DFT results

AlIn2Ga3P6 in Cm; r²SCAN+rVV10 (remark: doubtful: it includes the strain energy of another functional's geometry); formation energy per atom: -0.46 eV per atom
intermetallic Co4Al3Fe in Im-3m, neutral cobalt vacancy, 32-atom supercell; GGA-PBE; average outward relaxation of the first-neighbor shell around the defect: -0.069 Å; largest atomic shift in the host crystal: 0.072 Å
Ge7C in P3m1, neutral germanium vacancy (site 3 of 7), 32-atom cell, C-rich growth conditions; revTPSS (remark: doubtful: it includes the strain energy of another functional's geometry); defect formation energy: 1.51 eV
sodium yttrium zinc nitride (NaYZnN2) in I4mm; PET-OMAD-S (machine-learned potential); cell volume per atom: 14.9 A^3/atom
indium(III) telluride in Immm, neutral tellurium vacancy (site 1 of 4), 30-atom supercell; GGA-PBEsol; density of states N(E) averaged over approximately EF ± 0.4 eV: 0.480 states/eV per atom
B1 strontium telluride (110) surface, 18.7 Å thick film; PET-OMat-S (machine-learned potential); γ_surf: 0.56 J/m²
YAlO3 in R-3c, Cd substituting for Al, 1 in 8; DFT-LDA; total magnetization of the cell: 0.999 Bohr magnetons; largest atomic spin magnetic moment: 0.095 Bohr magnetons
tantalum titanium phosphide (TaTiP2) in P4/mmm; GGA-PBE; density of states N(E) averaged over approximately EF ± 0.4 eV: 0.605 states/eV per atom
ordered Ge1.5Si1.5N4 in P-6; PET-OMat-S+D3(BJ) (machine-learned potential); C44: 74.84 GPa
CsRbK2Nb4O12 in I4/mmm; GGA-PBEsol (remark: doubtful: the cell and its end members may not have kept one structure); ΔH_mix relative to RbKNb2O6 (P4/mmm) and CsKNb2O6 (P4/mmm): 0.715 meV per atom
Hf4CN2 in I4/mmm, neutral hafnium vacancy (5-fold site), 35-atom supercell; r²SCAN; density of states N(E) averaged over approximately EF ± 0.4 eV: 0.384 states/eV per atom
ordered Hf0.75Zr0.25O2 in I-42m, neutral oxygen vacancy (next to 1 Hf and 1 Zr), 24-site supercell, all Δμ = 0 relative to the elemental phases; r²SCAN; defect formation energy: 6.41 eV